First-principles data

Within MACE-MPA-0 (machine-learned potential), Ca$_3$OZn (Pm$\bar{3}$m, #221) is found to have a bulk elastic modulus of 45 GPa.

NiPd$_3$W (Cm, #8) was studied in DFT-PBEsol, where its bulk elastic modulus equals 245 GPa.

Cl6KRb2Tl (R-3) was studied in HISS, where its bulk elastic modulus equals 15 GPa.

BaGa$_2$O$_6$Pb (R$\bar{3}$, #148) was studied in DFT-PBEsol, where its bulk elastic modulus equals 98 GPa.

Ba$_3$Na$_3$P$_2$Sb (P$\bar{6}$2m, #189) was studied in PET-OMat-S (machine-learned potential), where its bulk elastic modulus equals 30 GPa.

Within DFT-PBEsol, NaLi5TePo2 (Imm2) is found to have a bulk elastic modulus of 23 GPa.

Nb11Ru (Immm) was studied in SevenNet-0 (machine-learned potential), where its bulk elastic modulus equals 171 GPa.

Within DFT-PBEsol, Zr2Ta2CN (P2/m) is found to have a bulk elastic modulus of 197 GPa.

Within PET-OMat-S (machine-learned potential), Al$_4$IrPd$_2$ (Cmmm, #65) is found to have a bulk elastic modulus of 144 GPa.

Within DFT-PBEsol, RbAu3S2 (P-3m1) is found to have a bulk elastic modulus of 14 GPa.

Within PET-OMAD-S (machine-learned potential), As$_2$B$_5$N$_3$ (Imm2, #44) is found to have a bulk elastic modulus of 222 GPa.

Within PET-MAD-S 1.6 (machine-learned potential), LaPt4Pd (P-6m2) is found to have a bulk elastic modulus of 165 GPa.